Calculated properties

Within AM05, tetragonal Sr<sub>2</sub>HfS<sub>4</sub> (space group #139) is found to have an electron band mass of 0.24 m_e.